First-principles data

Calculations on Bi7Sb (space group No. 160) with r2SCAN+D4 yield a crystallographic density Dx of 9.26 g cm⁻³, a ΔE vs. competing phases of 6 meV/atom and a DOS(EF) of 0.08 per eV per atom.
With DFT-HSE06, we obtain for PdGa2S4 (space group No. 14) a computed band gap Eg of 2.59 eV.
Calculations on PbPdF4 (space group I4/mcm) with DFT-r2SCAN yield a formation energy from the elements of -2.00 eV per atom.
Calculations on TlScS2 (space group No. 194) with DFT-HSE06 yield a formation energy from the elements of -1.53 eV per atom.
With DFT-r2SCAN, we obtain for GdTiSbO6 (space group No. 149) a crystallographic density Dx of 6.10 g cm⁻³, a ΔE vs. competing phases of 15 meV/atom and a cohesion energy of 5.95 eV per atom.
Calculations on alpha-CsCrCl3 (space group P63/mmc) with DFT-PBE yield a highest magnetic moment on any atom of 3.39 μ_B, a net magnetization of 0.00 T and an energetic preference for ferromagnetism over the lowest-lying alternative ordering of -28 meV per magnetic atom. In experiments on CsCrCl3 (phase not stated), the ordered moment is 3.2 μB (for Cr, neutron diffraction).
Calculations on CsB2F7 (space group Pba2) with DFT-PBE yield a formation energy from the elements of -2.95 eV per atom.
Calculations on UNi2Si2 (space group No. 139) with DFT-r2SCAN yield a formation energy from the elements of -0.70 eV per atom.